Computed values

- Ba12SrAu7 [R-3]: r2SCAN volumetric mass density 5.43 g cm⁻³, formation energy with respect to competing phases 15 meV/atom, E_coh per atom 3.08 eV per atom, electronic DOS g(EF) 0.75 per eV per atom